At the r2SCAN meta-GGA level, Cs₂K₂HgSb₂ (R-3m, No. 166) shows a lattice constant a of 6.174 Å and a lattice constant c of 32.13 Å.
According to TM, HfNiGe (P63mc) (remark: doubtful: it includes the strain energy of another functional's geometry) has an energy of formation of -0.82 eV/atom.
According to DFT (PBEsol), a (1 0 0)-oriented surface of CsGdTe₄ (P4/nbm, No. 125) (13.5 Å thin film) has a mean distance to the nearest neighbour of 3.027 Å, a distance between the film's outermost nuclei of 12.05 Å and a shortest distance between two atoms of 2.798 Å.
At the SevenNet-l3i5 (machine-learned potential) level, a (1 0 0)-oriented surface of Fe₃Ni₄Ga (I4/mmm, No. 139) (7.1 Å thin film) shows a surface energy of 2.01 J/m2.
At the r2SCAN meta-GGA level, the (0001) surface of Rh3Pt (P63/mmc) (8.8 Å film) shows a density of states within about 0.2 eV of the Fermi level of 2.037 states/eV per atom.
According to DFT (PBEsol), Ca₂CdO₃ (Immm, No. 71) has an energy of formation of -2.40 eV/atom.
According to r2SCAN+rVV10, I substituting for S (site 1 of 4) in 6R-TaS2 (R3m) (6.25% I) (remark: doubtful: the cells may differ in a second way, such as a distortion that only some of them made, so their differences needn't come from the stated change) has a density of states within about 0.4 eV of the Fermi level of 0.528 states/eV per atom.
At the DFT (PBEsol) level, MoInF₆ (R-3, No. 148) shows a largest spin moment on one atom of 1.912 μB.